Computed values

Crystal  Space group  System  Functional  Remark  Result
MgHg2Te3  Imm2  (100) surface, 9.2 Å film  GGA-PBEsol  -  surface energy σ 0.2 J/m^2
ZrCo2P2 (zirconium cobalt phosphide)  I4/mmm, no. 139  (100)-oriented surface, 5.5-Å-thick slab  r²SCAN  doubtful: it includes the strain energy of another functional's geometry  surface energy σ 2.1 J/m^2
Au2GaTe3 (gold gallium telluride)  Cc, no. 9  (010)-oriented surface, 19.7-Å-thick slab  TASK  -  mean density of states in a window of roughly ±0.2 eV centred on EF 0.418 states/eV per atom
MgSc2Zn  P4/mmm  -  PET-OMAD-S (machine-learned potential)  -  lowest zone-center optical phonon frequency (negative if imaginary) 150.0 1/cm
Pt5Ni4 intermetallic  C2/m, no. 12  -  MEAM (force field)  -  lowest zone-center optical phonon frequency (negative if imaginary) 74.73 1/cm
cubic BaFeO3  Pm-3m  -  HSE  -  mean density of states in a window of roughly ±0.4 eV centred on EF 0.098 states/eV per atom; spin polarisation in the vicinity of the Fermi level 93.76 %; largest local magnetic moment (spin contribution) 3.727 μ_B
Zn31CdS20Te12  P3m1, no. 156  -  HSE  -  theoretical largest gap near EF 1.125 eV; theoretical HOMO-LUMO energy gap ΔEHL 1.125 eV
La2GaN3 (lanthanum gallium nitride)  C2/c, no. 15  -  HSE  -  theoretical Eg (direct) 2.791 eV
Ba2In3GaO8 (barium indium gallium oxide)  R-3m, no. 166  -  GGA-PBEsol  doubtful  reciprocal of the direction-averaged inverse hole effective mass 2.534 m_0
Cr2B (chromium boride)  Fddd, no. 70  (010)-oriented surface, 7.3-Å-thick slab  r²SCAN+rVV10  doubtful: it includes the strain energy of another functional's geometry  surface energy σ 4.1 J/m^2
KSnBr3  Cmcm  -  r²SCAN  doubtful: it includes the strain energy of another functional's geometry  E_f -1.4 eV per atom
Gd2O3 (gadolinium oxide)  -  thin film exposing the (11-20) face, film thickness ~7 Å  PBEsol+SOC  -  magnetic moment per atom 2.8 μB/atom
Pt2Ga2Al intermetallic  P-3m1, no. 164  point defect Sn_Ga, substitution level 1/18  r²SCAN  -  mean density of states in a window of roughly ±0.4 eV centred on EF 0.183 states/eV per atom
LiBa3Ru2O9 (lithium barium ruthenium oxide)  P-3m1, no. 164  point defect V_O^{×} (next to 1 Ru), pure-element reservoirs, 30-atom supercell  MACE-MPA-0 (machine-learned potential)  -  E_f 2.2 eV
ordered GaP0.875As0.125  P1, no. 1  point defect V_Ga^{×} (site 2 of 8), supercell size: 32 atoms  GAM  doubtful: the moment doesn't fit the electron count, so bands are partly filled on this k-mesh  M_tot per cell 1.457 μ_B; largest local magnetic moment (spin contribution) 0.252 μ_B
Hf2S2SeTe  Pm, no. 6  isolated sheet, 2-layer stack  r²SCAN+D3(BJ)  -  energy of cleavage 0.3 J/m^2